Relaxed structures from a DFT study of Ga on As's site near the interface of pseudomorphic In0.5Ga0.5As on InP(001)

They can include metastable forms and reference structures, such as a clean host or a free molecule. Learned potentials proposed many of the starting structures, and made any amorphous part.

A periodic cell (As55Ga25In72P40), relaxed in r2SCAN:
192
Lattice="11.8138 0 0 0 11.8138 0 0 0 35.5036" pbc="T T T"
As 4.373 1.569 0.767
As 10.281 1.57 0.769
As 1.532 4.335 0.768
As 7.439 4.336 0.767
As 4.373 7.476 0.769
As 10.28 7.477 0.767
As 1.532 10.242 0.767
As 7.439 10.243 0.768
In 0.001 0 2.204
In 5.906 0 2.205
Ga 2.954 2.953 2.241
Ga 8.86 2.955 2.24
In -0.001 5.907 2.205
In 5.907 5.906 2.204
Ga 2.952 8.86 2.24
Ga 8.86 8.86 2.24
As 1.603 1.459 3.683
As 7.509 1.462 3.681
As 4.305 4.447 3.683
As 10.21 4.449 3.683
As 1.601 7.367 3.683
As 7.508 7.366 3.683
As 4.302 10.355 3.682
As 10.212 10.356 3.682
In -0.001 2.954 5.13
In 5.908 2.955 5.134
In 0 8.863 5.133
In 5.904 8.86 5.13
Ga 2.953 0 5.162
Ga 8.861 0.004 5.156
Ga 2.953 5.908 5.158
Ga 8.859 5.909 5.161
As 4.321 1.477 6.609
As 10.225 1.48 6.608
As 1.588 4.431 6.604
As 7.495 4.432 6.612
As 4.317 7.385 6.608
As 10.222 7.39 6.609
As 1.588 10.338 6.612
As 7.493 10.341 6.599
In 5.911 0 8.082
In 11.812 0.004 8.084
Ga 2.953 2.956 8.059
Ga 8.862 2.956 8.067
In 0 5.91 8.077
In 5.905 5.91 8.085
Ga 2.953 8.86 8.067
Ga 8.853 8.871 8.059
As 1.599 1.491 9.531
As 7.507 1.484 9.537
As 4.307 4.422 9.534
As 10.219 4.43 9.534
As 1.593 7.391 9.536
As 7.497 7.407 9.531
As 4.316 10.328 9.534
As 10.207 10.338 9.532
Ga 2.959 0.003 10.98
Ga 8.863 0.009 11.005
In 5.904 2.949 11.004
In 0.006 2.961 11.006
Ga 2.949 5.903 10.991
Ga 8.857 5.924 10.977
In 5.903 8.862 11.024
In 11.799 8.863 10.998
As 7.49 4.465 12.434
As 1.58 10.358 12.432
As 4.32 1.457 12.464
As 10.237 1.479 12.469
As 1.589 4.447 12.476
As 4.305 7.36 12.467
As 10.221 7.371 12.463
As 7.496 10.357 12.473
Ga 2.96 2.946 13.905
Ga 8.865 3.002 13.872
Ga 2.918 8.858 13.876
Ga 8.86 8.862 13.91
In 0.029 0.013 13.951
In 5.906 0 13.978
In 5.896 5.891 13.958
In 11.808 5.914 13.966
As 7.533 1.556 15.341
As 1.623 1.512 15.419
As 4.3 4.383 15.415
As 10.211 4.423 15.414
As 1.584 7.417 15.411
As 7.479 7.411 15.379
As 4.276 10.273 15.355
As 10.232 10.332 15.365
Ga 8.857 0.042 16.791
Ga 2.93 5.889 16.837
Ga 8.839 5.949 16.832
Ga 2.984 11.779 16.823
In 5.943 2.945 16.893
In 0.006 2.964 16.905
In 5.862 8.857 16.912
In 11.791 8.888 16.899
Ga 7.423 10.465 18.108
As 4.507 1.254 18.331
As 10.289 1.391 18.298
As 1.534 4.52 18.344
As 7.455 4.54 18.328
As 4.336 7.25 18.307
As 1.548 10.437 18.326
As 10.164 7.41 18.36
In 11.805 0.006 19.916
In 3.007 2.898 19.881
In 8.875 2.947 19.862
In 5.896 5.91 19.923
In 11.764 5.95 19.935
In 2.95 8.837 19.867
In 8.699 9.008 20.034
In 6.007 11.683 20.114
P 1.482 1.485 21.381
P 7.417 1.516 21.431
P 4.445 4.391 21.386
P 10.336 4.409 21.386
P 1.462 7.404 21.391
P 7.345 7.374 21.442
P 4.399 10.26 21.448
P 10.368 10.34 21.433
In 2.946 5.89 22.845
In 8.893 0.018 22.902
In 0.014 2.958 22.879
In 5.905 2.956 22.914
In 8.863 5.887 22.877
In 0.009 8.852 22.915
In 2.935 11.811 22.881
In 5.885 8.823 22.951
P 4.425 1.461 24.358
P 10.36 1.49 24.375
P 1.483 4.431 24.353
P 7.39 4.428 24.375
P 4.398 7.342 24.381
P 10.33 7.37 24.359
P 1.48 10.336 24.378
P 7.391 10.341 24.355
In 2.953 2.948 25.837
In 0.001 5.9 25.837
In 8.858 8.857 25.837
In 5.91 11.806 25.838
In 0.004 -0.001 25.853
In 8.867 2.951 25.851
In 5.904 5.894 25.853
In 2.949 8.849 25.853
P 1.481 1.475 27.319
P 7.383 1.469 27.313
P 4.428 4.418 27.32
P 10.342 4.431 27.318
P 1.469 7.374 27.319
P 7.382 7.38 27.312
P 4.434 10.331 27.313
P 10.335 10.332 27.313
In 5.908 2.944 28.793
In 0.002 2.95 28.794
In 2.952 5.9 28.795
In 8.86 5.906 28.793
In 5.909 8.856 28.792
In 11.81 8.856 28.793
In 2.958 11.808 28.794
In 8.859 11.807 28.794
P 4.426 1.479 30.267
P 10.331 1.481 30.262
P 1.482 4.418 30.268
P 7.389 4.418 30.262
P 4.424 7.388 30.262
P 10.329 7.389 30.267
P 1.482 10.325 30.262
P 7.389 10.324 30.266
In -0.001 5.904 31.721
In 5.907 5.903 31.719
In 0 11.81 31.719
In 5.908 11.809 31.723
In 2.954 2.949 31.763
In 8.86 2.95 31.761
In 2.953 8.857 31.761
In 8.859 8.858 31.765
P 1.47 1.449 33.214
P 7.378 1.451 33.215
P 4.436 4.451 33.215
P 10.342 4.451 33.215
P 1.47 7.357 33.215
P 7.376 7.356 33.215
P 4.435 10.357 33.215
P 10.343 10.359 33.215
In 8.861 -0.001 34.722
In 0 2.951 34.667
In 5.907 2.951 34.667
In 2.953 5.905 34.721
In 8.86 5.905 34.721
In 0 8.859 34.667
In 5.906 8.857 34.668
In 2.953 11.812 34.721

A periodic cell (As55Ga25In72P40, charge +2), relaxed in r2SCAN:
192
Lattice="11.8138 0 0 0 11.8138 0 0 0 35.5036" pbc="T T T"
As 4.372 1.58 0.771
As 10.28 1.581 0.771
As 1.531 4.347 0.772
As 7.438 4.349 0.775
As 4.372 7.487 0.771
As 10.278 7.487 0.771
As 1.531 10.255 0.774
As 7.438 10.254 0.772
In 0.002 0.018 2.203
In 5.909 0.015 2.202
Ga 2.954 2.967 2.237
Ga 8.862 2.968 2.237
In 0.001 5.923 2.202
In 5.908 5.925 2.205
Ga 2.953 8.873 2.237
Ga 8.861 8.875 2.238
As 1.607 1.476 3.692
As 7.515 1.475 3.687
As 4.308 4.463 3.686
As 10.216 4.463 3.688
As 1.607 7.381 3.688
As 7.515 7.385 3.693
As 4.309 10.37 3.688
As 10.216 10.371 3.686
In 0.006 2.976 5.133
In 5.914 2.974 5.127
In 0.007 8.882 5.128
In 5.911 8.882 5.134
Ga 2.959 0.017 5.159
Ga 8.868 0.021 5.156
Ga 2.96 5.925 5.155
Ga 8.867 5.925 5.159
As 4.331 1.497 6.61
As 10.235 1.497 6.616
As 1.602 4.448 6.616
As 7.506 4.447 6.612
As 4.327 7.401 6.612
As 10.238 7.406 6.611
As 1.601 10.351 6.614
As 7.513 10.361 6.615
In 0.012 0.019 8.078
In 5.919 0.028 8.08
Ga 2.967 2.972 8.06
Ga 8.87 2.978 8.063
In 0.012 5.932 8.078
In 5.917 5.927 8.075
Ga 2.966 8.878 8.061
Ga 8.873 8.882 8.059
As 1.619 1.498 9.533
As 7.521 1.512 9.547
As 4.326 4.442 9.538
As 10.231 4.448 9.536
As 1.616 7.408 9.543
As 7.514 7.419 9.526
As 4.335 10.344 9.529
As 10.236 10.351 9.541
Ga 2.982 0.013 10.974
Ga 8.879 0.024 10.989
In 0.018 2.974 10.99
In 5.914 2.982 11.016
Ga 2.963 5.915 10.989
Ga 8.871 5.947 10.97
In 0.014 8.876 11.008
In 5.922 8.88 11.006
As 4.334 1.472 12.463
As 10.251 1.492 12.453
As 1.607 4.455 12.469
As 7.514 4.502 12.453
As 4.336 7.381 12.466
As 10.239 7.384 12.463
As 1.632 10.364 12.453
As 7.514 10.37 12.459
In 0.047 0.029 13.922
Ga 2.966 2.955 13.898
Ga 8.886 3.012 13.858
Ga 2.955 8.845 13.895
Ga 8.889 8.895 13.888
In 5.934 0.019 13.953
In 0.008 5.915 13.953
In 5.896 5.921 13.976
As 7.541 1.574 15.323
As 10.267 10.338 15.342
As 1.625 1.518 15.403
As 4.312 4.392 15.411
As 10.228 4.418 15.399
As 1.601 7.418 15.405
As 7.538 7.445 15.405
As 4.323 10.316 15.385
Ga 8.871 0.043 16.723
Ga 2.922 5.876 16.827
Ga 8.866 5.914 16.836
Ga 2.964 11.8 16.826
In 11.812 2.946 16.895
In 5.951 2.951 16.886
In 5.825 8.786 16.909
In 11.809 8.89 16.889
Ga 7.494 10.484 18.128
As 4.464 1.297 18.309
As 10.271 1.365 18.285
As 1.524 4.509 18.33
As 7.457 4.535 18.325
As 4.324 7.23 18.335
As 10.213 7.364 18.332
As 1.552 10.434 18.321
In 2.97 2.902 19.896
In 8.861 2.924 19.857
In 5.888 5.87 19.939
In 2.92 8.827 19.884
In 11.789 11.798 19.91
In 11.772 5.908 19.953
In 8.733 8.855 20.015
In 5.883 11.697 20.075
P 1.456 1.467 21.373
P 7.388 1.463 21.379
P 4.425 4.372 21.389
P 10.32 4.38 21.38
P 1.445 7.383 21.393
P 4.375 10.24 21.45
P 10.322 10.31 21.387
P 7.323 7.339 21.452
In 5.885 2.917 22.901
In 11.809 2.936 22.889
In 2.934 5.876 22.86
In 8.854 5.852 22.891
In 11.789 8.828 22.905
In 2.906 11.799 22.889
In 8.862 11.8 22.887
In 5.878 8.816 22.959
P 1.466 4.415 24.348
P 4.407 1.441 24.352
P 10.331 1.462 24.354
P 7.369 4.392 24.359
P 4.388 7.333 24.376
P 10.311 7.351 24.353
P 1.446 10.318 24.361
P 7.377 10.327 24.355
In 2.94 2.936 25.84
In 5.89 5.873 25.848
In 11.802 5.887 25.84
In 2.928 8.838 25.849
In 8.845 8.842 25.843
In 5.894 11.793 25.844
In 8.852 2.928 25.85
In 11.795 11.799 25.851
P 1.463 1.462 27.308
P 7.368 1.457 27.311
P 4.414 4.407 27.314
P 10.326 4.416 27.308
P 1.454 7.365 27.314
P 7.367 7.363 27.304
P 4.413 10.321 27.305
P 10.32 10.321 27.311
In 5.899 2.939 28.794
In 11.805 2.944 28.791
In 2.942 5.894 28.794
In 8.851 5.896 28.791
In 5.894 8.847 28.786
In 11.8 8.851 28.794
In 2.944 11.803 28.792
In 8.848 11.801 28.796
P 4.414 1.476 30.263
P 10.321 1.478 30.259
P 1.471 4.415 30.263
P 7.379 4.415 30.26
P 4.414 7.384 30.259
P 10.319 7.385 30.262
P 1.472 10.322 30.26
P 7.375 10.319 30.261
In 11.808 -0.001 31.717
In 5.902 5.905 31.717
In 11.807 5.906 31.719
In 5.901 11.81 31.72
In 2.948 2.95 31.76
In 8.855 2.951 31.759
In 2.947 8.859 31.758
In 8.852 8.857 31.76
P 1.464 1.455 33.216
P 7.371 1.456 33.216
P 4.431 4.455 33.214
P 10.336 4.456 33.214
P 1.464 7.363 33.216
P 7.37 7.361 33.216
P 4.429 10.361 33.215
P 10.336 10.363 33.213
In 2.952 0.006 34.717
In 8.859 0.006 34.717
In 5.905 2.962 34.665
In 11.811 2.961 34.663
In 2.951 5.912 34.716
In 8.858 5.913 34.716
In 5.905 8.867 34.665
In 11.811 8.868 34.664

A periodic cell (As55Ga25In72P40, charge +1, net moment 1 μB), relaxed in HSE06:
192
Lattice="11.8138 0 0 0 11.8138 0 0 0 35.5036" pbc="T T T"
As 4.375 1.566 0.748
As 10.283 1.567 0.749
As 1.53 4.342 0.749
As 7.437 4.343 0.749
As 4.375 7.472 0.749
As 10.282 7.473 0.749
As 1.53 10.249 0.749
As 7.437 10.249 0.749
In 0.005 0.006 2.187
In 5.91 0.005 2.188
Ga 2.956 2.958 2.221
Ga 8.864 2.959 2.22
In 0.003 5.912 2.188
In 5.91 5.913 2.189
Ga 2.956 8.865 2.221
Ga 8.863 8.866 2.221
As 1.601 1.467 3.672
As 7.508 1.468 3.668
As 4.313 4.453 3.67
As 10.219 4.454 3.671
As 1.6 7.374 3.67
As 7.508 7.375 3.672
As 4.313 10.36 3.67
As 10.22 10.362 3.669
Ga 2.961 0.009 5.147
Ga 8.869 0.013 5.142
In 0.006 2.965 5.119
In 5.915 2.965 5.117
Ga 2.96 5.917 5.143
Ga 8.867 5.918 5.146
In 0.007 8.872 5.117
In 5.913 8.872 5.12
As 4.332 1.49 6.601
As 10.236 1.492 6.603
As 1.592 4.441 6.601
As 7.497 4.441 6.603
As 4.328 7.396 6.601
As 10.236 7.401 6.601
As 1.591 10.346 6.603
As 7.501 10.354 6.598
In 0.011 0.016 8.07
In 5.923 0.02 8.072
Ga 2.965 2.968 8.053
Ga 8.871 2.972 8.058
In 0.011 5.926 8.068
In 5.915 5.922 8.07
Ga 2.963 8.873 8.057
Ga 8.87 8.883 8.052
As 1.607 1.499 9.53
As 7.511 1.506 9.541
As 4.323 4.439 9.535
As 10.232 4.447 9.533
As 1.602 7.404 9.539
As 7.504 7.418 9.524
As 4.334 10.344 9.527
As 10.232 10.352 9.536
Ga 2.978 0.016 10.973
Ga 8.879 0.027 10.992
In 0.019 2.977 10.992
In 5.917 2.978 11.009
Ga 2.961 5.917 10.991
Ga 8.87 5.947 10.97
In 0.01 8.879 11.003
In 5.916 8.878 11.008
As 4.335 1.477 12.468
As 10.254 1.498 12.464
As 1.596 4.457 12.479
As 7.5 4.502 12.452
As 4.33 7.382 12.474
As 10.239 7.389 12.469
As 1.615 10.367 12.451
As 7.505 10.371 12.465
In 0.053 0.037 13.929
Ga 2.97 2.962 13.908
Ga 8.886 3.025 13.863
Ga 2.948 8.859 13.9
Ga 8.887 8.9 13.896
In 5.932 0.025 13.956
In 0.008 5.926 13.961
In 5.903 5.925 13.977
As 7.535 1.585 15.329
As 1.626 1.523 15.424
As 4.317 4.402 15.426
As 10.229 4.434 15.417
As 1.593 7.423 15.423
As 7.528 7.446 15.416
As 4.316 10.324 15.39
As 10.272 10.349 15.353
Ga 8.892 0.077 16.723
Ga 2.924 5.884 16.846
Ga 2.965 11.799 16.846
In 0.003 2.961 16.906
In 5.954 2.962 16.894
Ga 8.86 5.929 16.856
In 5.802 8.777 16.9
In 11.807 8.899 16.9
Ga 7.502 10.491 18.119
As 4.485 1.292 18.329
As 10.283 1.388 18.309
As 7.454 4.536 18.349
As 1.546 10.434 18.347
As 1.527 4.511 18.358
As 4.321 7.236 18.367
As 10.201 7.391 18.359
In 2.979 2.901 19.911
In 8.865 2.935 19.877
In 2.916 8.831 19.905
In 11.792 11.809 19.928
In 5.889 5.874 19.958
In 11.768 5.923 19.963
In 8.734 8.866 20.065
In 5.868 11.726 20.139
P 1.463 1.469 21.393
P 7.401 1.474 21.411
P 4.428 4.375 21.41
P 10.323 4.391 21.399
P 1.446 7.385 21.414
P 10.33 10.323 21.416
P 7.319 7.337 21.479
P 4.37 10.237 21.479
In -0.001 2.942 22.898
In 5.892 2.925 22.92
In 2.935 5.878 22.873
In 8.857 5.856 22.908
In 11.794 8.836 22.92
In 2.906 11.802 22.91
In 8.867 11.804 22.912
In 5.878 8.816 22.981
P 4.411 1.445 24.365
P 10.338 1.468 24.369
P 1.469 4.416 24.36
P 7.373 4.397 24.377
P 4.389 7.332 24.391
P 10.315 7.355 24.367
P 1.45 10.319 24.379
P 7.379 10.328 24.371
In 2.942 2.937 25.847
In 11.804 5.888 25.848
In 8.855 2.93 25.86
In 5.893 5.875 25.859
In 2.931 8.838 25.86
In 8.848 8.842 25.854
In 5.895 11.795 25.854
In 11.798 11.801 25.861
P 1.467 1.462 27.314
P 7.372 1.456 27.316
P 4.417 4.406 27.319
P 10.33 4.416 27.314
P 1.457 7.363 27.32
P 7.37 7.363 27.311
P 4.417 10.319 27.311
P 10.323 10.321 27.316
In 5.9 2.936 28.796
In 11.807 2.942 28.793
In 2.944 5.892 28.796
In 8.853 5.894 28.794
In 5.897 8.845 28.79
In 11.802 8.848 28.796
In 2.946 11.801 28.794
In 8.85 11.798 28.798
P 4.417 1.47 30.259
P 10.324 1.472 30.255
P 1.473 4.411 30.259
P 7.381 4.411 30.256
P 4.416 7.378 30.256
P 10.321 7.379 30.259
P 1.473 10.318 30.256
P 7.378 10.315 30.258
In 5.902 5.899 31.714
In 11.808 5.9 31.715
In 5.902 11.804 31.716
In 11.809 11.807 31.714
In 2.949 2.945 31.753
In 8.856 2.946 31.751
In 2.949 8.852 31.751
In 8.854 8.852 31.754
P 1.466 1.449 33.201
P 7.374 1.449 33.201
P 4.431 4.446 33.2
P 10.338 4.446 33.201
P 1.466 7.356 33.201
P 7.372 7.355 33.202
P 4.43 10.351 33.201
P 10.338 10.353 33.2
In 0 2.952 34.652
In 5.907 2.952 34.652
In 2.953 5.905 34.701
In 8.86 5.905 34.701
In -0.001 8.859 34.652
In 5.906 8.858 34.653
In 2.953 11.812 34.701
In 8.86 11.813 34.701

A periodic cell (As55Ga25In72P40), relaxed in HSE06:
192
Lattice="11.8138 0 0 0 11.8138 0 0 0 35.5036" pbc="T T T"
As 4.375 1.564 0.747
As 10.283 1.565 0.748
As 1.53 4.341 0.748
As 7.437 4.341 0.747
As 4.375 7.471 0.748
As 10.282 7.471 0.747
As 1.53 10.248 0.747
As 7.436 10.248 0.748
In 0 0 2.189
In 5.906 0 2.189
Ga 2.953 2.953 2.221
Ga 8.86 2.955 2.221
In 5.906 5.905 2.189
In 11.812 5.907 2.189
Ga 2.951 8.86 2.221
Ga 8.859 8.86 2.221
As 1.597 1.46 3.669
As 7.503 1.463 3.667
As 4.309 4.446 3.669
As 10.214 4.448 3.669
As 1.595 7.369 3.669
As 7.503 7.367 3.668
As 4.306 10.353 3.668
As 10.216 10.354 3.668
Ga 2.953 0 5.149
Ga 8.86 0.003 5.144
In 5.907 2.954 5.123
In 11.812 2.954 5.12
Ga 2.952 5.908 5.145
Ga 8.858 5.908 5.149
In 5.903 8.859 5.119
In 11.812 8.862 5.123
As 4.324 1.476 6.601
As 10.228 1.48 6.599
As 1.583 4.431 6.596
As 7.489 4.431 6.603
As 4.319 7.384 6.599
As 10.225 7.389 6.601
As 1.582 10.337 6.603
As 7.488 10.34 6.59
In 11.811 0.003 8.077
Ga 2.952 2.955 8.054
Ga 8.861 2.956 8.062
In 5.903 5.909 8.078
In 11.812 5.909 8.07
Ga 2.952 8.859 8.062
Ga 8.852 8.87 8.054
In 5.911 11.812 8.075
As 1.593 1.489 9.528
As 7.502 1.482 9.533
As 4.31 4.421 9.531
As 10.223 4.43 9.531
As 1.587 7.389 9.533
As 7.49 7.405 9.527
As 4.32 10.327 9.531
As 10.21 10.339 9.529
Ga 2.959 0.002 10.98
Ga 8.863 0.009 11.005
In 5.903 2.947 11.002
In 0.005 2.961 11.005
Ga 2.946 5.902 10.992
Ga 8.856 5.925 10.977
In 5.9 8.86 11.024
In 11.796 8.862 10.995
As 7.485 4.462 12.434
As 1.575 10.355 12.433
As 4.323 1.457 12.468
As 10.242 1.48 12.473
As 1.583 4.444 12.482
As 4.306 7.358 12.471
As 10.224 7.372 12.466
As 7.49 10.355 12.475
Ga 2.96 2.945 13.914
Ga 8.866 3.006 13.877
Ga 2.911 8.854 13.882
Ga 8.858 8.863 13.916
In 0.033 0.013 13.953
In 5.906 -0.001 13.98
In 5.894 5.884 13.958
In 11.806 5.915 13.97
As 7.528 1.558 15.345
As 1.621 1.508 15.432
As 4.305 4.382 15.428
As 10.214 4.427 15.427
As 1.575 7.414 15.424
As 7.472 7.403 15.381
As 4.274 10.275 15.358
As 10.239 10.336 15.37
Ga 8.877 0.063 16.79
Ga 8.835 5.951 16.848
Ga 2.986 11.776 16.84
In 5.944 2.94 16.904
In 0.011 2.969 16.912
Ga 2.926 5.885 16.852
In 5.843 8.835 16.9
In 11.787 8.89 16.91
Ga 7.412 10.463 18.076
As 10.297 1.404 18.318
As 7.45 4.534 18.346
As 4.333 7.252 18.328
As 1.545 10.431 18.345
As 4.53 1.236 18.353
As 1.534 4.514 18.367
As 10.147 7.433 18.381
In 11.809 0.01 19.93
In 3.017 2.889 19.894
In 8.876 2.951 19.881
In 5.894 5.908 19.937
In 11.758 5.959 19.942
In 2.95 8.839 19.887
In 8.69 9.016 20.08
In 6.026 11.673 20.157
P 1.486 1.485 21.394
P 4.445 4.392 21.4
P 10.337 4.416 21.399
P 1.46 7.404 21.404
P 7.426 1.52 21.454
P 7.336 7.371 21.463
P 4.399 10.259 21.468
P 10.368 10.353 21.452
In 8.897 0.024 22.925
In 0.016 2.962 22.884
In 5.907 2.96 22.925
In 2.945 5.89 22.854
In 8.864 5.889 22.89
In 0.01 8.854 22.922
In 2.936 11.812 22.894
In 5.882 8.823 22.969
P 4.427 1.464 24.366
P 10.365 1.496 24.386
P 1.484 4.432 24.36
P 7.391 4.431 24.385
P 4.396 7.341 24.391
P 10.332 7.373 24.366
P 1.48 10.337 24.386
P 7.391 10.342 24.365
In 2.954 2.95 25.84
In 0.002 5.902 25.839
In 8.86 8.858 25.843
In 5.91 11.808 25.844
In 0.006 0.001 25.858
In 8.868 2.954 25.856
In 5.904 5.895 25.859
In 2.948 8.851 25.858
P 1.483 1.477 27.32
P 7.385 1.471 27.314
P 4.428 4.419 27.321
P 10.344 4.433 27.32
P 1.469 7.375 27.32
P 7.383 7.381 27.314
P 4.434 10.332 27.314
P 10.337 10.334 27.314
In 5.909 2.945 28.79
In 0.003 2.952 28.79
In 2.952 5.901 28.792
In 8.861 5.907 28.791
In 5.909 8.857 28.789
In 11.81 8.857 28.79
In 2.959 11.81 28.791
In 8.86 11.809 28.791
P 4.428 1.479 30.261
P 10.333 1.481 30.255
P 1.482 4.42 30.262
P 7.39 4.42 30.255
P 4.425 7.388 30.256
P 10.331 7.39 30.261
P 1.482 10.327 30.255
P 7.389 10.326 30.259
In 8.861 2.951 31.748
In 0 5.905 31.713
In 5.907 5.904 31.71
In 2.954 8.857 31.748
In 0.001 11.811 31.71
In 5.909 11.81 31.715
In 2.955 2.95 31.751
In 8.86 8.859 31.752
P 1.471 1.453 33.2
P 7.379 1.454 33.201
P 4.436 4.45 33.2
P 10.342 4.449 33.2
P 1.471 7.361 33.2
P 7.376 7.36 33.201
P 4.435 10.355 33.201
P 10.343 10.358 33.201
In 8.861 -0.001 34.701
In 0 2.952 34.651
In 5.907 2.951 34.651
In 2.953 5.905 34.7
In 8.86 5.905 34.699
In 0 8.859 34.651
In 5.906 8.858 34.652
In 2.953 11.811 34.7

A periodic cell (As55Ga25In72P40, charge -1, net moment 1 μB), relaxed in HSE06:
192
Lattice="11.8138 0 0 0 11.8138 0 0 0 35.5036" pbc="T T T"
As 4.375 1.565 0.745
As 10.282 1.565 0.745
As 1.53 4.342 0.745
As 7.437 4.342 0.745
As 4.375 7.472 0.745
As 10.282 7.472 0.745
As 1.53 10.249 0.745
As 7.436 10.249 0.745
In 0 0 2.188
In 5.906 0 2.19
Ga 2.953 2.953 2.221
Ga 8.859 2.955 2.22
In 5.906 5.907 2.189
In 11.813 5.907 2.189
Ga 2.952 8.861 2.22
Ga 8.86 8.86 2.22
As 1.597 1.461 3.668
As 7.504 1.463 3.667
As 4.309 4.446 3.668
As 10.215 4.447 3.668
As 1.596 7.369 3.668
As 7.504 7.367 3.668
As 4.307 10.353 3.668
As 10.217 10.353 3.667
Ga 8.861 0.002 5.147
In 5.907 2.954 5.128
In 11.812 2.953 5.125
Ga 2.953 5.908 5.148
In 0 8.862 5.127
In 5.904 8.859 5.124
Ga 2.953 0 5.152
Ga 8.859 5.907 5.152
As 4.323 1.476 6.602
As 10.229 1.477 6.601
As 1.584 4.431 6.597
As 7.49 4.431 6.604
As 4.322 7.383 6.601
As 10.227 7.386 6.601
As 1.583 10.338 6.605
As 7.49 10.34 6.592
In 11.812 0.001 8.088
Ga 2.953 2.956 8.062
Ga 8.861 2.953 8.068
In 0.001 5.908 8.08
In 5.905 5.908 8.088
Ga 2.954 8.859 8.068
Ga 8.855 8.867 8.061
In 5.91 11.812 8.082
As 1.593 1.49 9.532
As 7.5 1.481 9.536
As 4.312 4.42 9.536
As 10.224 4.424 9.533
As 1.59 7.391 9.536
As 7.494 7.404 9.532
As 4.322 10.326 9.534
As 10.212 10.333 9.534
Ga 2.96 0.002 10.991
Ga 8.857 0 11.014
In 5.904 2.946 11.018
In 0.002 2.957 11.02
Ga 2.951 5.906 11.003
Ga 8.859 5.918 10.988
In 5.906 8.863 11.036
In 11.802 8.86 11.012
As 7.487 4.46 12.442
As 1.581 10.356 12.441
As 4.324 1.454 12.474
As 10.233 1.469 12.474
As 1.584 4.447 12.48
As 4.314 7.363 12.477
As 10.227 7.366 12.469
As 7.491 10.353 12.489
Ga 2.958 2.948 13.923
Ga 8.854 2.985 13.893
Ga 2.93 8.867 13.903
Ga 8.864 8.852 13.934
In 0.019 0 13.964
In 5.907 5.897 13.976
In 11.809 5.911 13.985
In 5.902 11.811 14.005
As 1.602 1.51 15.419
As 7.524 1.544 15.373
As 4.309 4.391 15.42
As 10.214 4.406 15.417
As 1.588 7.418 15.419
As 7.479 7.407 15.404
As 4.284 10.277 15.393
As 10.236 10.325 15.383
Ga 8.835 0.004 16.831
Ga 8.851 5.928 16.847
Ga 2.967 11.799 16.844
In 5.92 2.936 16.918
In 0.005 2.961 16.929
Ga 2.942 5.898 16.857
In 11.789 8.87 16.919
In 5.911 8.894 16.958
Ga 7.45 10.463 18.244
As 10.284 1.392 18.318
As 7.447 4.527 18.345
As 4.352 7.272 18.32
As 1.537 10.431 18.345
As 4.424 1.321 18.36
As 1.538 4.524 18.353
As 10.218 7.34 18.371
In 11.797 0.004 19.937
In 2.977 2.926 19.894
In 8.866 2.939 19.889
In 5.899 5.917 19.937
In 11.788 5.927 19.942
In 2.96 8.849 19.889
In 8.755 8.96 19.971
In 5.983 11.721 20.033
P 1.473 1.492 21.4
P 7.388 1.52 21.441
P 4.439 4.404 21.401
P 10.337 4.409 21.402
P 1.466 7.405 21.403
P 7.366 7.378 21.441
P 4.404 10.298 21.445
P 10.366 10.324 21.442
In 2.949 5.901 22.849
In 8.877 0.013 22.873
In 0.003 2.956 22.886
In 5.909 2.968 22.913
In 8.858 5.892 22.874
In 5.892 8.841 22.913
In 0.015 8.863 22.913
In 2.936 11.812 22.877
P 4.423 1.471 24.36
P 10.344 1.482 24.371
P 1.481 4.436 24.355
P 7.389 4.438 24.386
P 4.411 7.362 24.373
P 10.333 7.374 24.36
P 1.482 10.343 24.387
P 7.388 10.344 24.353
In 11.811 0.003 25.84
In 2.952 2.954 25.827
In 8.863 2.952 25.839
In 0 5.905 25.827
In 5.903 5.908 25.841
In 2.955 8.856 25.841
In 8.858 8.861 25.822
In 5.908 11.812 25.823
P 1.477 1.48 27.312
P 7.38 1.472 27.309
P 4.427 4.427 27.312
P 10.341 4.433 27.312
P 1.472 7.38 27.312
P 7.382 7.388 27.31
P 4.436 10.338 27.31
P 10.332 10.336 27.309
In 2.955 0 28.776
In 0 2.955 28.779
In 5.906 2.951 28.775
In 2.951 5.905 28.78
In 8.86 5.909 28.776
In 5.909 8.863 28.779
In 11.81 8.86 28.775
In 8.857 11.811 28.779
P 7.387 4.423 30.25
P 1.48 10.33 30.25
P 4.425 1.483 30.254
P 10.33 1.484 30.251
P 1.481 4.423 30.256
P 4.424 7.391 30.251
P 10.33 7.392 30.254
P 7.388 10.33 30.257
In -0.001 0 31.702
In 5.905 0 31.706
In 2.953 2.953 31.742
In 8.859 2.954 31.739
In 5.906 5.907 31.702
In 11.812 5.908 31.705
In 2.952 8.861 31.739
In 8.86 8.86 31.743
P 1.47 1.455 33.196
P 7.377 1.456 33.197
P 4.435 4.452 33.197
P 10.341 4.452 33.196
P 1.47 7.363 33.196
P 7.376 7.362 33.197
P 4.434 10.358 33.197
P 10.342 10.359 33.197
In -0.001 2.954 34.646
In 5.906 2.954 34.647
In -0.001 8.861 34.647
In 5.905 8.86 34.647
In 2.952 0 34.695
In 8.86 0.001 34.695
In 2.952 5.907 34.695
In 8.859 5.907 34.695
